DFT results

At the r2SCAN level, an O atom (bonded to 2 In and 1 Zn; 2.53 Å from the defect) at an O vacancy (charge 0; the missing O was bonded to 1 In and 2 Ga; nearest metals Ga at 1.5 Å, In at 1.7 Å, Ga at 2.9 Å, In at 3.0 Å and Zn at 3.2 Å) in amorphous In-Ga-Zn oxide (In:Ga:Zn = 4:2:3) (remark: such values missed their lab check; a learned potential made the glass) shows a ¹⁷O C_Q of 5.76 MHz and an asymmetry parameter η of the electric field gradient tensor of 0.12. At the harmonic transition-state theory on optB88-vdW//rev-vdW-DF2 level, cyclo[CH2CH2CH2CHCH]_ads → cyclo[CH2CH2CHCHCH]_ads + H_ads at the molybdenum (110) surface (remark: the same calculation in rev-vdW-DF2 missed its lab check on barriers) shows a base-10 logarithm of the forward reaction rate constant in s⁻¹ at 200 °C of 9.6, a base-10 logarithm of the forward reaction rate constant in s⁻¹ at 300 °C of 10.2, a base-10 logarithm of the forward reaction rate constant in s⁻¹ at 400 °C of 10.6, a log10(k_rev/s⁻¹) at 300 °C, per site at unit coverages of 6.7 and a log10 of the reactive uptake coefficient per gas-surface collision at T = 300 °C of 0.0. According to rev-vdW-DF2, a single Mo adatom on 4H-SiC(0001), with one H on each top Si atom (including any reaction with the surface) (remark: the same calculation in r2SCAN+rVV10 missed its lab check; it reacts with the surface, and a lower structure may well be missing) has an adatom binding energy Eb, free-atom reference (positive = bound) of 2.08 eV. At the ωB97M-V//ωB97X-D3(BJ) level, gaseous InMe2(NMe3)⁻ (anion of: dimethyl(trimethylamine)indium) shows a ground-state spin multiplicity (2S + 1) of 1. At the PBEsol + Landauer transport level, the (121) twin boundary in C54 TiSi2 (with a the shortest axis and c the longest) (remark: the same calculation in r2SCAN missed its lab check on pure metals' clean boundaries) shows an area-specific resistance of 2.09 fΩ m², a mean probability of electron backscattering at the interface of 56.9 % and a conductance per area from the Landauer formula of 0.2723 ×10¹⁵ S/m². According to transition-state theory on ωB97M-V//PBE0-D3(BJ), the gas-phase reaction CrCp2 + HF → CrCpF + CpH (remark: not checked against measurements; unsure, as CCSD(T) disagrees; a ground state's spin is unsure; the products need a change of spin; the barrier from the reactants' complex may be much higher) has a decadic logarithm of the rate per molecule (s⁻¹) at T = 200 °C with 100 Pa of the co-reactant of -8.2, a decadic logarithm of the rate per molecule (s⁻¹) at T = 300 °C with 100 Pa of the co-reactant of -6.2 and a decadic logarithm of the rate per molecule (s⁻¹) at T = 400 °C with 100 Pa of the co-reactant of -4.8. According to PBEsol, the band of the O-H stretch of weakly hydrogen-bonded OH bonded to Hf (the lower in wavenumber of 2 such; one mode per cell) at the reacting site after the step O-H* + HfI4 → O-HfI3* + HI on hydroxylated monoclinic HfO2(-111) with terminal and bridging OH densities of 2.3 and 2.3 nm⁻² respectively (1.3 nm² surface cell) (remark: not checked against measurements; the product may have lower forms) has a surface-normal component of the infrared intensity per cell of 30 km/mol. At the transition-state theory on rev-vdW-DF2//r2SCAN+rVV10 level, the reaction N-H* + Ru(EtCp)2 → N-Ru(EtCp)* + EtCpH (Ru(EtCp)2 = bis(ethylcyclopentadienyl)ruthenium) at a full inhibitor layer of benzoic acid (bound by PhCOOH + NH2* → C7H5O2* + NH3; 4.3 per nm²), less one molecule per cell, on NH2/NH-terminated amorphous Si3N4 (4.3 NH2/nm², 4.3 NH/nm²) (surface cell area 1.16 nm², p = 10 Pa) (remark: not checked against measurements; from a constrained structure, not a true saddle; its edge-sharing tetrahedra may be unusually reactive; one patch of a glass that a learned potential made; the slab has a lower form; with estimated vibrations) shows an activation energy of the reaction from the adsorbed state, from the local Arrhenius slope at 250 °C of 5.38 eV, a log10[k(250 °C)/s⁻¹] for the adsorbed precursor state reacting of -38.9 and a log10 of the reactive sticking probability at 250 °C of -51.4. According to ωB97M-V//ωB97X-D3(BJ), the gas-phase dissociative electron attachment e⁻ + AlMe2(nPr) → AlMe(nPr) + CH3⁻ (remark: not checked against measurements) has a thermodynamic threshold energy at 0 K of 3.60 eV. At the PBEsol ΔSCF on r2SCAN+rVV10 geometries level, an N atom (in C2H6N; bonded to 2 C, and to Al of the surface) of the adsorbed product of the step SiMe3(NMe2) → SiMe3* + NMe2* on adsorbate-free Al(111) (surface coverage 0.91 nm⁻²) (remark: not checked against measurements; the product may have lower forms) shows a N 1s binding energy plus the adsorbate-free surface's work function, minus the 1s binding energy of N bonded to 2 C and one Si in gas-phase Me3SiNMe2 of -2.15 eV. According to r2SCAN + Kubo-Greenwood on PBEsol geometries, hydrogen atoms inserted at random interstitial positions in cobalt silicide CoSi2 (Fm-3m) (concentration of 2.9 per 100 host sites, no thermal vibrations, isotropic average) (remark: not checked against measurements; the extrapolation to zero broadening is over 20% unsure) has a residual resistivity ρ0 of 4.4 μΩ cm and a ρ_res/c (c = defect concentration) of 1.5 μΩ cm per % of sites. According to scalar-relativistic MP2, an isolated Cu⁰–Tc⁰ atom pair (vs. Ecm, classical scattering on the repulsive part of V(r), lowest state found) (remark: not checked against measurements; less sure, as one determinant describes the pair poorly) has a cross section for momentum transfer at an energy of 100 eV of 3.89 Å², a cross section for momentum transfer at an energy of 300 eV of 2.47 Å², a cross section for momentum transfer at an energy of 1000 eV of 1.39 Å² and a cross section for momentum transfer at an energy of 3000 eV of 0.758 Å². At the r2SCAN+rVV10 level, Ca-Si codoped zincblende GaN with 16.7% and 16.7% of the cations replaced, respectively (no applied stress, one SQS realization with cell contents Ga32Ca8Si8N48) (remark: not checked against measurements) shows a relative energy with respect to the wurtzite phase of 34.2 meV per formula unit. At the ωB97M-V//ωB97X-D3(BJ) level, the gas-phase dissociative ionization e⁻ + SiCl2(NMe2)2 → SiCl(NMe2)2 + Cl⁺ + 2 e⁻ (remark: not checked against measurements) shows a thermodynamic threshold energy at 0 K of 18.01 eV. At the r2SCAN on r2SCAN+rVV10 geometries level, the reaction Si-O + H2O → Si-OH + H-O of one molecule with one Si-O bond in amorphous phase of Si2N2O (attack on Si bonded to 3 O and 1 N, cleaving one 1.63 Å bond to O that bridges 2 Si at 120°, site chosen for low TS energy) (remark: barely checked against measurements; a learned potential made the glass; probably about 0.2 eV too low, to judge by coupled cluster on molecules; the attacked bond doesn't fully break) shows a reaction barrier measured from the free molecule and the empty glass of 0.12 eV and an activation energy relative to the molecule's lowest-energy state next to the bond of 0.55 eV. At the PBEsol level, the point defect Ru_i in alpha-Al2O3 (R-3c) (in the energetically most favorable arrangement on its migration route) (remark: a rival form or path lies close; not checked against measurements) shows a relaxation volume in charge state +1 with the Fermi level at the valence band maximum of 16.1 Å^3 and a ΔV_rel (q = +1, EF = EC) of 24.3 Å^3.